Calculated properties

* amorphous InGaZnO4, Zn atom (bonded to 5 O; 3.78 Å from the defect) at an O vacancy (charge +2; the missing O was bonded to 3 In and 1 Ga; nearest metals Ga at 2.2 Å, In at 2.2 Å, In at 2.3 Å, In at 2.6 Å and Ga at 3.4 Å): HSE06 on r2SCAN geometries (remark: such values missed their lab check; a learned potential made the glass) electric quadrupole interaction constant C_Q(⁶⁷Zn) -12.3 MHz